At the r²SCAN+SOC level, negative charge carriers (e⁻) in CdGa4As4S (R3m) shows a Seebeck coefficient α for a doping density of 1e+18/cm³ at 900 K of -306 μV/K and a Seebeck coefficient α for a doping density of 1e+19/cm³ at 900 K of -152 μV/K.
At the r²SCAN+rVV10 level, Cs2NaScP2 (Ibam) shows a root-mean-square displacement of Cs along one axis at 298 K of 0.149 Å, a root-mean-square displacement of Na along one axis at 298 K of 0.136 Å, a root-mean-square displacement of Sc along one axis at 298 K of 0.101 Å and a root-mean-square displacement of P along one axis at 298 K of 0.113 Å.